r²SCAN+U+rVV10 gives Mn(N₂H₅)₂(SO₄)₂ [P1̄] an average on-site plus induced spin moment μs per Mn of 5 μ_B. r²SCAN+U gives Ho₂NiB₄O₁₀ [P2₁/c] an average on-site plus induced spin moment μs per Ni of 2 μ_B.